Computed values

ordered Mg0.75Cd0.25S0.25Te0.75 (R3m), at the lattice parameters of Mg3ZnSTe3 by DFT-PBEsol -> theoretical direct band gap 1.731 eV
ScSr2PO6 (Fm-3m) by HISS+SOC -> theoretical direct band gap 6.590 eV
Pb3BaSe4 (Cmmm), at the lattice parameters of BaPb3S4 by hybrid DFT (HSE06) -> theoretical direct band gap 0.996 eV
SnZn2SeS3 (Cm) by r²SCAN+SOC -> theoretical direct band gap 1.915 eV